Computed values

rutile germanium(IV) oxide, cobalt at the germanium position, charge 0, spin 1/2, about D2h symmetry, nucleus: Co with 6 O at 1.87 Å, part of the defect and with the most spin by HSE06 (remark: transition-metal guests' couplings missed their lab check; the orbital term is left out, and may be large) → ⁵⁹Co HFC principal value A_ii of least magnitude 15.3 MHz, intermediate-magnitude principal value of the ⁵⁹Co hyperfine tensor 49.7 MHz, largest-magnitude principal value of the ⁵⁹Co hyperfine tensor -414 MHz, core contribution to the ⁵⁹Co Fermi-contact hyperfine constant -263 MHz